the gas-phase dissociative ionization e⁻ + VO(OMe)2 → VO(OMe)⁺ + OCH3 + 2 e⁻ was studied in CCSD(T)//ωB97X-D3(BJ) (remark: not checked against measurements; some of this molecule's thresholds have a large triples correction), where its minimum energy thermochemically required for the reaction at 0 K equals 12.11 eV.

the surface reaction CCHCHCHC(ads) + O(ads) → CCHCHCC(ads) + OH(ads) on Ir(211) was studied in harmonic transition-state theory on optB88-vdW//rev-vdW-DF2 (remark: the same calculation in rev-vdW-DF2 missed its lab check on barriers), where its log10 of the forward rate coefficient in s⁻¹ per surface site at 200 °C, for unit coverages of the reactants equals -4.7, its log10 of the forward rate coefficient in s⁻¹ per surface site at 300 °C, for unit coverages of the reactants equals -1.4, its log10 of the forward rate coefficient in s⁻¹ per surface site at 400 °C, for unit coverages of the reactants equals 0.9 and its log10 of the reverse rate constant in s⁻¹ at 300 °C, per site at unit coverages equals 1.6.